First-principles data

formula	case	theory	remark	initial-state O 1s binding-energy shift (relative to its element's mean in the defect-free film) [eV]	initial-state O 1s binding-energy shift (relative to the same atom without the defect) [eV]
amorphous InGaZnO4 quenched at 270 K/ps	O atom (bonded to 1 Ga and 2 Zn; 1.82 Å from the defect) at interstitial H (charge -1; as a hydroxyl; nearest metals Ga at 2.3 Å, Ga at 2.3 Å, Zn at 2.4 Å, Zn at 2.5 Å and In at 3.2 Å)	DFT (r2SCAN)	not checked against measurements; a learned potential made the glass; metals trap two of the electrons, and in HSE06 such forms are almost never as stable as charge +1; includes a lasting rearrangement of the glass; without the cell's charged background, about 0.2 eV higher per unit of positive charge; with the core hole its sign may differ	-0.14	-0.01